Computed values

Compound, Space group, Method, Formation enthalpy [eV per atom]
triclinic KSbSe3, "P-1, No. 2", optB86b-vdW, -0.55
tetragonal intermetallic ScFePd2, "I4/mmm, No. 139", PBE, -0.43
orthorhombic PbOs2O6 (lead osmium oxide), "Cmmm, No. 65", r2SCAN, -1.11
rhombohedral Y2Sc3Cu5Ge5 (yttrium scandium copper germanide), "R3m, No. 160", r2SCAN, -0.70
cubic intermetallic TiCu4In, "F-43m, No. 216", r2SCAN, -0.09
tetragonal Rb2MoBr6 (rubidium molybdenum bromide), "I4/mmm, No. 139", r2SCAN, -1.34
tetragonal intermetallic CaIr4Ga4, "I4/mmm, No. 139", r2SCAN, -0.58
tetragonal Mg2BeAs2 (magnesium beryllium arsenide), "P-4m2, No. 115", r2SCAN, -0.38